DFT results

Task: estimate the r²SCAN on HSE06 geometries result for Al on C's site next to O on C's site in C (Fd-3m) (charge -2, spin 1/2, about C1 symmetry, nucleus: C with 1 O at 1.29 Å and 3 C at 1.50 to 1.53 Å, 3.0 Å from the atom with the most spin).
Answer: net spin on the atom (in its Voronoi cell) 0.030 electrons

Q: What does r²SCAN on HSE06 geometries give for a zinc interstitial defect in diamond-cubic Ge (Fd-3m) (at the measured lattice, charge +1, spin 1/2, about Td symmetry, nucleus: Ge with 4 Ge at 2.45 to 2.51 Å and 1 Zn at 2.57 Å, 2.57 Å from the atom with the most spin, mean of 4 alike) (remark: probably depends on the cell's size)?
A: The net spin on the atom (in its Voronoi cell) is 0.017 electrons.

Q: What does DD-PBE0 on HSE06 geometries give for Sn on Hf's site next to Ta on Hf's site in monoclinic HfO2 (P21/c) (charge 0, spin 1/2, about C1 symmetry, nucleus: Sn with 7 O at 2.05 to 2.44 Å, part of the defect and with the most spin) (remark: this charge is never the stable one)?
A: The net spin on the atom (in its Voronoi cell) is 0.373 electrons.

Q: What does PBEsol on HSE06 geometries give for a cadmium–zinc defect pair (Cd_Ga–Zn_Ga) in zinc-blende GaP (charge -1, spin 1/2, about Cs symmetry, nucleus: Cd with 4 P at 2.48 to 2.55 Å, part of the defect, 2.55 Å from the atom with the most spin)?
A: The net spin on the atom (in its Voronoi cell) is 0.040 electrons.

Task: estimate the r²SCAN on HSE06 geometries result for a germanium–magnesium defect pair (Ge_Al–Mg_Al) in α-Al₂O₃ (R-3c) (charge +1, spin 1/2, about C1 symmetry, nucleus: O with 4 Al at 1.87 to 2.03 Å, 2.56 Å from the atom with the most spin) (remark: HSE06, which gave the structure, may spread the hole too far).
Answer: net spin on the atom (in its Voronoi cell) 0.132 electrons

Q: What does r²SCAN on HSE06 geometries give for a vacancy–hydrogen defect pair (Va_O–Hᵢ) in O4 Si1 Zr1 (I4₁/amd) (charge 0, spin 1/2, about Cs symmetry, nucleus: Zr with 7 O at 2.09 to 2.30 Å and 1 H at 2.36 Å, 3.76 Å from the atom with the most spin) (remark: this charge is never the stable one)?
A: The net spin on the atom (in its Voronoi cell) is 0.164 electrons.

Task: estimate the r²SCAN on HSE06 geometries result for a zinc–chromium defect pair (Zn_Si–Crᵢ) in diamond cubic Si (Fd-3m) (charge -1, spin 5/2, about C3v symmetry, nucleus: Si with 4 Si at 2.32 to 2.41 Å and 1 Cr at 2.51 Å, 2.51 Å from the atom with the most spin, mean of 3 alike).
Answer: net spin on the atom (in its Voronoi cell) 0.105 electrons

Task: estimate the PBEsol on HSE06 geometries result for a boron–beryllium defect pair (B_C–Be_Si) in 4H-SiC (4H polytype, charge -2, spin 1/2, on the hexagonal site of Si and the quasi-cubic site of C, about Cs symmetry, nucleus: Si with 3 C at 1.89 to 1.91 Å and 1 B at 1.91 Å, 1.91 Å from the atom with the most spin, mean of 2 alike).
Answer: net spin on the atom (in its Voronoi cell) 0.022 electrons

Q: What does DD-PBE0 on HSE06 geometries give for indium on the phosphorus site in ZB InP (charge +2, spin 1, about C3v symmetry, nucleus: In with 4 P at 2.54 to 2.57 Å, 6.49 Å from the atom with the most spin, mean of 6 alike) (remark: the ground state is unsure)?
A: The net spin on the atom (in its Voronoi cell) is 0.013 electrons.

Q: What does hybrid DFT (HSE06) give for a fluorine–nitrogen defect pair (F_O–N_O) in Hf1 O4 Si1 (I4₁/amd) (charge -1, spin 1/2, about Cs symmetry, nucleus: Hf with 1 N at 2.08 Å, 6 O at 2.11 to 2.32 Å and 1 F at 2.29 Å, 3.37 Å from the atom with the most spin) (remark: this charge is never the stable one)?
A: The net spin on the atom (in its Voronoi cell) is 0.019 electrons, the net s spin on the atom (in its PAW sphere) is 0.001 electrons, the net p spin on the atom (in its PAW sphere) is 0.001 electrons and the net d spin on the atom (in its PAW sphere) is 0.020 electrons.

Task: estimate the DD-PBE0 on HSE06 geometries result for N on O's site next to Y on Zr's site in monoclinic ZrO2 (P21/c) (charge -1, spin 1/2, on the O site with 4 Zr at a mean 2.21 Å, about C1 symmetry, nucleus: Zr with 6 O at 2.07 to 2.25 Å and 1 N at 2.25 Å, 2.25 Å from the atom with the most spin) (remark: this charge is never the stable one).
Answer: net spin on the atom (in its Voronoi cell) -0.008 electrons

Task: estimate the PBEsol on HSE06 geometries result for manganese replacing boron in B1 N1 (F-43m) (charge -1, spin 5/2, about Td symmetry, nucleus: Mn with 4 N at 1.86 Å, part of the defect and with the most spin).
Answer: net spin on the atom (in its Voronoi cell) 3.881 electrons

Task: estimate the PBEsol on HSE06 geometries result for a zirconium–oxygen defect pair (Zr_Si–Oᵢ) in alpha-quartz SiO₂ (P3₂21) (charge +1, spin 1/2, about C1 symmetry, nucleus: Si with 4 O at 1.60 to 1.64 Å, 3.52 Å from the atom with the most spin).
Answer: net spin on the atom (in its Voronoi cell) 0.000 electrons

Q: What does PBEsol on HSE06 geometries give for a nitrogen–nitrogen defect pair (N_O–N_O) in A-type La₂O₃ (charge -1, spin 1/2, on the O site with 6 La at a mean 2.73 Å and the O site with 4 La at a mean 2.39 Å, about Cs symmetry, nucleus: La with 6 O at 2.37 to 2.86 Å and 1 N at 2.39 Å, 5.08 Å from the atom with the most spin) (remark: this charge is never the stable one)?
A: The net spin on the atom (in its Voronoi cell) is 0.009 electrons.

Q: What does hybrid DFT (HSE06) give for Zn on Sn's site in rutile SnO2 (P42/mnm) (charge +1, spin 3/2, about Cs symmetry, nucleus: Sn with 6 O at 2.06 to 2.09 Å, 4.24 Å from the atom with the most spin, mean of 2 alike) (remark: a lower, rearranged state exists)?
A: The net spin on the atom (in its Voronoi cell) is 0.000 electrons and the net d spin on the atom (in its PAW sphere) is 0.001 electrons.

Task: estimate the DD-PBE0 on HSE06 geometries result for iron replacing silicon in zinc-blende Si₀.₅Ge₀.₅ (F-43m) (an ordered alloy, charge -2, spin 2, about Td symmetry, nucleus: Ge with 4 Si at 2.40 Å, 9.09 Å from the atom with the most spin, mean of 12 alike).
Answer: net spin on the atom (in its Voronoi cell) -0.002 electrons

Task: estimate the r²SCAN on HSE06 geometries result for a carbon–yttrium defect pair (C_O–Y_Zr) in ordered Hf₀.₅Zr₀.₅O₂ (Pc) (polar orthorhombic phase, Hf and Zr in alternate (001) planes, charge +2, spin 1/2, on the O site with 2 Hf and 2 Zr at a mean 2.19 Å, about C1 symmetry, nucleus: Y with 7 O at 2.11 to 2.82 Å, part of the defect, 3.3 Å from the atom with the most spin).
Answer: net spin on the atom (in its Voronoi cell) -0.002 electrons

Task: estimate the r²SCAN on HSE06 geometries result for a carbon–hafnium defect pair (C_Si–Hf_Si) in β-Si₃N₄ (charge -1, spin 1/2, about Cs symmetry, nucleus: Si with 4 N at 1.73 to 1.74 Å, 2.65 Å from the atom with the most spin, mean of 2 alike).
Answer: net spin on the atom (in its Voronoi cell) 0.014 electrons

Task: estimate the DD-PBE0 on HSE06 geometries result for a scandium–titanium defect pair (Sc_Mg–Ti_Mg) in periclase (MgO) (charge +1, spin 1, about C2v symmetry, nucleus: Ti with 6 O at 2.13 to 2.16 Å, part of the defect and with the most spin).
Answer: net spin on the atom (in its Voronoi cell) 1.592 electrons

Task: estimate the hybrid DFT (HSE06) result for an arsenic–iron defect pair (As_N–Fe_Ga) in α-GaN (charge +1, spin 2, about C3v symmetry, nucleus: Ga with 4 N at 1.92 to 1.98 Å, 2.85 Å from the atom with the most spin, mean of 3 alike) (remark: may be spin-contaminated).
Answer: net spin on the atom (in its Voronoi cell) 0.002 electrons, net s spin on the atom (in its PAW sphere) 0.001 electrons, net p spin on the atom (in its PAW sphere) -0.001 electrons and net d spin on the atom (in its PAW sphere) 0.003 electrons

Q: What does PBEsol on HSE06 geometries give for a beryllium–lithium defect pair (Be_Al–Li_Al) in w-AlN (charge -1, spin 1, about C1 symmetry, nucleus: Al with 4 N at 1.85 to 1.92 Å, 3.09 Å from the atom with the most spin)?
A: The net spin on the atom (in its Voronoi cell) is 0.001 electrons.